We ran r2SCAN on the (001) face of ScNi₄As₂ [P4₂/mnm, no. 136] (9.3 Å film) and found that its density of states within about 0.2 eV of the Fermi level is 0.805 states/eV per atom.
When the (100) surface of Mg4Bi2N [I4/mmm] (10.9 Å film) is calculated with LDA, the density of states within about 0.2 eV of the Fermi level is 0.386 states/eV per atom.